Relaxed structures from a DFT study of the reaction MoCl5* → MoCl4* + Cl* on Mo(321) precovered with 7.2 Cl per nm²

They can include metastable forms and reference structures, such as a clean host or a free molecule. Learned potentials proposed many of the starting structures, and made any amorphous part.

A slab (Cl8Mo66), relaxed in rev-vdW-DF2 with the first 30 atoms held:
74
Lattice="9.9571 0 0 -1.9914 11.1768 0 0 0 25" pbc="T T F"
Mo 0 0 6
Mo 7.966 1.863 6
Mo 5.974 3.726 6
Mo 3.983 5.588 6
Mo 1.991 7.451 6
Mo 0 9.314 6
Mo 2.987 0.532 6.841
Mo 0.996 2.395 6.841
Mo 8.961 4.258 6.841
Mo 6.97 6.121 6.841
Mo 4.978 7.983 6.841
Mo 2.987 9.846 6.841
Mo 5.974 1.065 7.683
Mo 3.983 2.927 7.683
Mo 1.991 4.79 7.683
Mo 0 6.653 7.683
Mo 7.966 8.516 7.683
Mo 5.974 10.379 7.683
Mo 8.961 1.597 8.525
Mo 6.97 3.46 8.525
Mo 4.978 5.322 8.525
Mo 2.987 7.185 8.525
Mo 0.996 9.048 8.525
Mo -0.996 10.911 8.525
Mo 3.983 0.266 9.366
Mo 1.991 2.129 9.366
Mo 0 3.992 9.366
Mo 7.966 5.854 9.366
Mo 5.974 7.717 9.366
Mo 3.983 9.58 9.366
Mo 6.982 0.803 10.224
Mo 4.996 2.675 10.228
Mo 3.009 4.541 10.225
Mo 1.021 6.387 10.193
Mo -0.967 8.257 10.199
Mo 6.986 10.13 10.21
Mo 0.053 10.639 11.044
Mo 0.033 1.318 11.066
Mo 7.993 3.169 11.108
Mo 6 5.024 11.104
Mo 4.021 6.894 11.067
Mo 2.044 8.754 11.052
Mo 7.028 7.441 11.841
Mo 5.005 0.024 11.877
Mo 3.021 1.883 11.853
Mo 1.02 3.731 11.892
Mo -0.988 5.581 11.852
Mo 5.003 9.302 11.926
Mo 0.075 7.975 12.699
Mo 8.008 9.747 12.736
Mo 8.005 0.399 12.808
Mo 5.997 2.274 12.817
Mo 4.002 4.154 12.821
Mo 1.995 6.064 12.783
Mo 1.034 1.054 13.44
Mo 8.944 2.968 13.548
Mo 6.966 4.912 13.538
Mo 4.929 6.682 13.517
Mo 2.972 8.681 13.502
Mo 0.999 10.394 13.453
Mo 8.071 7.16 14.191
Mo 3.948 1.538 14.299
Mo 1.809 3.411 14.292
Mo -0.028 5.353 14.302
Mo 6.02 8.968 14.251
Mo 3.879 10.812 14.478
Cl 9.224 1.025 15.114
Cl 6.95 3.059 15.115
Cl 2.933 6.872 15.12
Cl 3.915 3.748 15.491
Cl 6.315 6.288 15.759
Cl 5.239 9.854 16.345
Cl 4.565 0.481 16.41
Cl 0.726 4.356 16.381
